crystal & case & theory & remark & result \\
\hline
low-quartz SiO$_2$ (0001) surface covered with geminal silanols at 9.7 OH groups per nm² & etch step (*O)2SiF(OH) + HF(g) → (*O)2SiF2 + H2O(g) (HF replacing OH), cell area 1.44 nm² & r²SCAN+rVV10 & - & highest occupied level of the slab (after the step, with any gaseous product gone, relative to vacuum) -8.17 eV; lowest unoccupied level of the slab (after the step, with any gaseous product gone, relative to vacuum) -1.96 eV; change in the cell's outward dipole (after the step, with any gaseous product gone, from the surface before the step) -0.02 e Å \\
dimer-reconstructed Si(100)-(2×1) surface, each dimer atom capped by one H, after uptake of 1.7 HCl nm⁻² & 1.18 nm² supercell & HSE06//r²SCAN+rVV10 & a rebuilt layer, which a real surface needn't reach; r2SCAN+rVV10 missed its lab check on level shifts & highest occupied level of the slab (relative to vacuum) -5.87 eV; lowest unoccupied level of the slab (relative to vacuum) -3.95 eV \\